Simulation summary

## zinc magnesium oxide glass (Mg/(Zn+Mg) = 0.24)
r2SCAN+rVV10 results
remark: a learned potential made the glass
Cahill-Pohl lower limit to the thermal conductivity at 300 K: 0.99 W/(m K)
high-temperature minimum thermal conductivity (Cahill model): 1.1 W/(m K)
longitudinal sound velocity v_l: 5.47 km/s
shear-wave velocity V_S: 2.65 km/s